formula & theory & ΔEf [eV per atom] \\
\hline
chalcopyrite lithium indium telluride & optB86b-vdW & -0.59 \\
tetragonal Heusler Rh₂FeSn & rev-vdW-DF2 & -0.27 \\